compound, space group, theory, total magnetic moment per atom [μB/atom]
NbMnCo3Cu3, P-4m2, GGA-PBE, 0.63